Calculations on layered alpha-AlLiO2 with GW (G0W0@PBE) yield a computed smallest valence-to-conduction band gap at the same k-point of 9.364 eV.
With DFT (r2SCAN), we obtain for orthorhombic magnesium zinc oxide Mg2ZnO3 (#71) ((010) in-plane biaxial strain of -1.6%) a computed smallest valence-to-conduction band gap at the same k-point of 4.429 eV.